First-principles data

Q: What does HSE06 ΔSCF on r2SCAN+rVV10 geometries give for a surface Ti atom (bonded to 6 O, and to O of the adsorbate; 1.4 Å below the adsorbate-free surface's top heavy atom) beside adsorbed atomic O on bare anatase TiO2(101) (coverage 0.86 per nm²) (remark: less sure for a transition metal in a compound)?
A: The Ti 2p3/2 BE shift from the substrate signal is 0.14 eV.